First-principles data

According to HSEsol, Bi substituting for Pb in La5Pb3S (P63/mcm) (1 in 12) has a density of states within about 0.4 eV of the Fermi level of 0.533 states/eV per atom.
At the r²SCAN level, Al substituting for Ge (Al_Ge) (site 2 of 3) in monoclinic BaSrGe3 (C2/c, no. 15) (1 in every 18 substituted) shows a density of states within about 0.4 eV of the Fermi level of 0.411 states/eV per atom.
At the GGA-PBEsol level, tetragonal CsNa3La2Ru2O12 (P-4m2, no. 115) shows a density of states within about 0.4 eV of the Fermi level of 0.454 states/eV per atom.
At the GGA-PBEsol level, a neutral vacancy on the Mg sublattice (V_Mg) in tetragonal MgLa2YO (P4/mmm, no. 123) (simulation box of 40 atoms) shows a density of states within about 0.4 eV of the Fermi level of 0.867 states/eV per atom.
According to optB88-vdW, Zn substituting for Pt (Zn_Pt) in fluorite-type PtAl2 (doped with 25% zinc) has a density of states within about 0.4 eV of the Fermi level of 0.357 states/eV per atom.
According to GGA-PBEsol, Rb3NiO2 (P41212) has a density of states within about 0.4 eV of the Fermi level of 0.469 states/eV per atom, a spin polarisation near the Fermi level of -98.25 % and a largest spin moment on one atom of 0.746 μB.
At the GGA-PBEsol level, P substituting for Si (P_Si) (site 7 of 7) in monoclinic SiC (Cm, no. 8) (doped with 7.14% phosphorus) shows a density of states within about 0.4 eV of the Fermi level of 0.114 states/eV per atom.
According to r²SCAN, a neutral Ir antisite on the Pt site (Ir_Pt) in monoclinic La8RuIrPt2 (P2/m, no. 10) (simulation box of 24 atoms) has a density of states within about 0.4 eV of the Fermi level of 0.927 states/eV per atom.
According to r²SCAN, a neutral La vacancy (7-fold site) in La5Pb3Sb (P63/mcm) (36-atom cell) has a density of states within about 0.4 eV of the Fermi level of 0.677 states/eV per atom.
According to r²SCAN, HfAg3S4 (P-43m) has a density of states within about 0.4 eV of the Fermi level of 0.686 states/eV per atom.
According to SCAN+rVV10, rhombohedral Mn6SiGe3 (R3m, no. 160) has a density of states within about 0.4 eV of the Fermi level of 0.567 states/eV per atom, a spin polarisation near the Fermi level of -46.46 % and a largest spin moment on one atom of 2.772 μB.
According to LDA, monoclinic Ni2AgSn4 (C2/m, no. 12) has a density of states within about 0.4 eV of the Fermi level of 0.383 states/eV per atom.